Simulation summary

CaMgCu2 (space group #123)
functional: HSE06
remark: doubtful: it includes the strain energy of another functional's geometry
ΔH_f: -0.04 eV atom⁻¹

TaTiW2 (space group #51), 2/2 superlattice
functional: PET-MAD-S 1.6 (machine-learned potential)
mean atomic volume: 16.5 Å^3/atom

AgCuCdSnSe2S2 (space group #81), 2/2 superlattice
functional: HSE06
median photon energy hν for optical transitions: 4.601 eV

Mg2ZnCdSSe3 (space group #8), 1/1 superlattice
functional: HSE06
ΔH_f: -1.13 eV atom⁻¹